Computed values

Formula	Symmetry	Case	Theory	Result
CaNb6Ga	Pm-3	-	DFT (r2SCAN)	volume 18.6 Å³/atom
Bi2NiO5	Cc	-	r2SCAN+U+rVV10	largest atomic moment 1.66 μB; magnetisation 0.00 T; lead of parallel spins over the best other order -11 meV per magnetic atom
FeIr5	Cmmm	(131) surface	DFT (r2SCAN)	surface energy 2.43 J/m2
HfNbFe3Ru	R3m	-	DFT-PBEsol	net magnetic moment 0.00 μB/atom